strontium calcium silicide SrCaSi (No. 62), N on the Si site
functional: r²SCAN with HSE06 band edges
N_unpaired (q = +1): 0.00
N_unpaired (q = 0): 1

ordered Hf0.75Zr0.25O2 (No. 2), Al on the Hf site, site 2i at 0.22 0.21 0.98
functional: r²SCAN with HSE06 band edges
N_unpaired (q = +1): 0.00
N_unpaired (q = 0): 1
N_unpaired (q = -1): 0.00

Ag6SiO4(SeO4) (I41/amd), N on O's site, site 16h at 0 0.06 0.82
functional: r²SCAN with HSE06 band edges
N_unpaired (q = 0): 1

chalcopyrite CuBSe2, vacant B site
functional: r²SCAN with HSE06 band edges
N_unpaired (q = -1): 0.00
N_unpaired (q = -2): 1
N_unpaired (q = -3): 0.00

magnesium ditantalate (No. 60), W on the Ta site
functional: r²SCAN with HSE06 band edges
N_unpaired (q = +1): 0.00
N_unpaired (q = 0): 1
N_unpaired (q = -1): 0.00
N_unpaired (q = -2): 1
N_unpaired (q = -3): 0.00

TaRuSb (F-43m), Ta vacancy
functional: r²SCAN with HSE06 band edges
N_unpaired (q = +1): 0.00
N_unpaired (q = 0): 1
N_unpaired (q = -1): 2
N_unpaired (q = -2): 3
N_unpaired (q = -3): 2

beta-Mo2SmRbO8, Ba on the Rb site
functional: r²SCAN with HSE06 band edges
remark: further charges may be stable
N_unpaired (q = +1): 0.00
N_unpaired (q = 0): 1

strontium thioaluminate (No. 70), Al on the S site, site 32h at 0.0 0.25 0.67
functional: r²SCAN with HSE06 band edges
remark: further charges may be stable
N_unpaired (q = +3): 0.00
N_unpaired (q = +1): 0.00
N_unpaired (q = 0): 1
N_unpaired (q = -2): 1
N_unpaired (q = -3): 0.00